First-principles data

Task: estimate the DD-r2SCANH result for Sn substituting for Si in orthorhombic BeSiN2 (space group Pna21) (1 in 8).
Answer: calculated largest energy gap near the Fermi level 7.203 eV and calculated E_LUMO − E_HOMO 7.203 eV